crystal, symmetry, system, method, combined contribution of all boron atoms to the net spin magnetisation [electrons], combined contribution of all beryllium atoms to the net spin magnetisation [electrons], combined contribution of all nitrogen atoms to the net spin magnetisation [electrons], combined contribution of all silicon atoms to the net spin magnetisation [electrons]
h-BN, "P6₃/mmc, #194", "(Si_B–Be_B) defect complex, charge +1, S = 1/2, close to C1 site symmetry, experimental lattice parameters", r²SCAN on HSE06 geometries, -0.07, 0.00, 1.08, 0.00